Calculated properties

formula, space group, case, theory, remark, result
tetragonal Sc5CN4, I4/m, "neutral scandium-site vacancy (V_{Sc}) (next to 2 C and 4 N), supercell of 30 atoms", PBEsol, -, electronic density of states near the Fermi level (within about 0.4 eV) 0.410 states/eV per atom
trigonal cesium sodium mercury fluoride (CsNaHgF6), P312, -, vdW-DF-cx, -, electronic density of states near the Fermi level (within about 0.4 eV) 0.620 states/eV per atom
RbNaHgF6, P312, "neutral F vacancy, 27-atom cell", HSE06, "doubtful: the average over energy may be far from the value at the Fermi level itself, and can even change the other way", electronic density of states near the Fermi level (within about 0.4 eV) 0.315 states/eV per atom
trigonal calcium palladium arsenide (Ca2Pd6As3), P31m, "neutral arsenic antisite on the palladium site (As_{Pd}) (10-fold site), supercell of 33 atoms", TM, -, electronic density of states near the Fermi level (within about 0.4 eV) 0.376 states/eV per atom
Sc2Ir5P2, P4/mmm, "Au substituting for Ir (14-fold site), 1 in 20", PBEsol, -, electronic density of states near the Fermi level (within about 0.4 eV) 0.328 states/eV per atom
paramontroseite VO2, Pnma, "Bi substituting for V, 1 in 8", PBEsol, -, electronic density of states near the Fermi level (within about 0.4 eV) 0.485 states/eV per atom; DOS spin polarization near E_F 77.96 %; total magnetization of the cell 6 μ_B; largest local magnetic moment (spin contribution) 0.872 μ_B
CsCl-type FeSi, -, -, LDA, -, electronic density of states near the Fermi level (within about 0.4 eV) 0.493 states/eV per atom
tetragonal Ti3ZnAl2 intermetallic, P4/mmm, "silicon at the aluminum position (Si_{Al}), 1 out of 18", HSE06, -, electronic density of states near the Fermi level (within about 0.4 eV) 0.623 states/eV per atom
cubic YIn7 intermetallic, Fm-3m, "neutral oxygen interstitial (O_{i}), supercell of 32 atoms", HISS, -, electronic density of states near the Fermi level (within about 0.4 eV) 0.405 states/eV per atom
trigonal AuCuInSn3 intermetallic, P3m1, "neutral gold-site vacancy (V_{Au}) (next to 1 Au, 1 Cu and 6 Sn), supercell of 36 atoms", PBEsol, -, electronic density of states near the Fermi level (within about 0.4 eV) 0.400 states/eV per atom
hexagonal titanium iridium germanide (Ti3Ir2Ge3), P-62m, "neutral titanium antisite on the iridium site (Ti_{Ir}), supercell of 24 atoms", PBEsol, "doubtful: the average over energy may be far from the value at the Fermi level itself, and can even change the other way", electronic density of states near the Fermi level (within about 0.4 eV) 0.695 states/eV per atom
tetragonal CaAg2GeSi, I4mm, -, HSE06, -, electronic density of states near the Fermi level (within about 0.4 eV) 0.264 states/eV per atom
orthorhombic FeAl6 intermetallic, Cmcm, -, vdW-DF-C09, -, electronic density of states near the Fermi level (within about 0.4 eV) 0.335 states/eV per atom
orthorhombic Nb6Mo5Ru intermetallic, Immm, -, PBEsol, -, electronic density of states near the Fermi level (within about 0.4 eV) 0.599 states/eV per atom; polycrystalline shear modulus in the Voigt-Reuss-Hill approximation 96.99 GPa; E_Hill 256.0 GPa; polycrystalline Poisson's ratio ν (Hill average) 0.320; isotropic aggregate V_P 6.125 km s⁻¹; transverse sound velocity v_t of the polycrystalline aggregate 3.154 km s⁻¹
orthorhombic titanium tungsten boride (TiWB2), Amm2, "neutral titanium antisite on the tungsten site (Ti_{W}), supercell of 28 atoms", HSE06, -, electronic density of states near the Fermi level (within about 0.4 eV) 0.172 states/eV per atom
orthorhombic VPd intermetallic, Pnma, -, HSE06, -, electronic density of states near the Fermi level (within about 0.4 eV) 0.843 states/eV per atom
orthorhombic strontium palladium phosphide (Sr2Pd3P3), Immm, -, r2SCAN, -, electronic density of states near the Fermi level (within about 0.4 eV) 0.337 states/eV per atom
rhombohedral magnesium platinum silicide (Mg2Pt3Si), R-3m, "lead at the magnesium position (Pb_{Mg}), 1 out of 8", v2-sregTM, -, electronic density of states near the Fermi level (within about 0.4 eV) 0.329 states/eV per atom
trigonal silver iridium fluoride (Ag2IrF6), P-31m, "lead at the silver position (Pb_{Ag}), 25% Pb-doped", WC, -, electronic density of states near the Fermi level (within about 0.4 eV) 0.716 states/eV per atom; DOS spin polarization near E_F -21.27 %; total magnetization of the cell 0.988 μ_B; largest local magnetic moment (spin contribution) 0.326 μ_B
C14 Laves phase LuRe2, -, -, HSEsol, -, electronic density of states near the Fermi level (within about 0.4 eV) 0.513 states/eV per atom
orthorhombic Ti5In3 intermetallic, Cmmm, "neutral indium-site vacancy (V_{In}) (next to 4 In and 8 Ti), supercell of 32 atoms", PBEsol, -, electronic density of states near the Fermi level (within about 0.4 eV) 1.250 states/eV per atom
V3PdCu, I4mm, "neutral Cu vacancy, 25-atom cell", r2SCAN+SOC, -, electronic density of states near the Fermi level (within about 0.4 eV) 0.897 states/eV per atom
tetragonal MgPt6Bi intermetallic, P4/mmm, "neutral magnesium-site vacancy (V_{Mg}), supercell of 32 atoms", HSE06, -, electronic density of states near the Fermi level (within about 0.4 eV) 0.461 states/eV per atom
hexagonal barium calcium gallium silicide (BaCaGa2Si2), P6_3/mmc, -, r2SCAN, -, electronic density of states near the Fermi level (within about 0.4 eV) 0.367 states/eV per atom